Calculated properties

olivine-type GeMg2S4; Meep, on r2SCAN with the gap of HSE06; WGP ER (λ = 193 nm): 42.2 dB; optical transmission through the wire-grid polarizer (WGP) at 193 nm: 14 %
AgCu2Se3TaTe (Cm), gap: HSE06, wavelength: 193, period: 100, width: 30, height: 150; Meep, on r2SCAN with the gap of HSE06; WGP ER (λ = 193 nm): 38.8 dB; optical transmission through the wire-grid polarizer (WGP) at 193 nm: 27 %